PET-OMAD-S (machine-learned potential) run on Pb₂Ge₂S₃Se (R-3m, rhombohedral) finished: bulk modulus = 59 GPa
SevenNet-l3i5+D3(BJ) (machine-learned potential) run on dehydroxylated pyrophyllite (Al₂Si₄O₁₁) (P-1, triclinic), uniaxial strain ∥ [010]: -1.5% finished: lowest optical phonon at the zone centre (negative if imaginary) = 40.68 cm⁻¹
r2SCAN+D3(BJ)-ATM run on Ga₂Al₂GeO₈ (C2/m, monoclinic) (remark: doubtful: it includes the strain energy of another functional's geometry) finished: formation energy = -2.51 eV per atom
PET-OMAD-S (machine-learned potential) run on Ta-W compound Ta₃W₅ (Im-3m, cubic) finished: longitudinal speed of sound in a polycrystal = 4.396 km/s, transverse speed of sound in a polycrystal = 2.100 km/s, elastic Debye temperature = 277.3 K
LDA run on CaF₂ (calcium fluoride) (Fm-3m, cubic) finished: mean electronic relative permittivity = 2.359, long-wavelength refractive index (mean over directions) = 1.536, birefringence (extraordinary less ordinary index) = 0.000 [measured: electronic permittivity = 2.04, refractive index = 1.434 (fluorspar, at 589 nm); CaF2 (Fm-3m): size of the birefringence = 0.0025 (evaporated film, from columnar microstructure, optic axis normal to film)]
r2SCAN run on Cs₂AsBr₅ (I4mm, tetragonal) finished: formation energy = -1.43 eV per atom
r2SCAN+rVV10 run on stannite SnCoAg₂S₄ (remark: not the ground state) finished: net magnetic moment = 0.38 μB per atom
r2SCAN-L run on ordered HfSe₁.₅Te₀.₅ (Cm, monoclinic), pressurized to 4 GPa finished: density of states within about 0.2 eV of the Fermi level = 0.068 states/eV per atom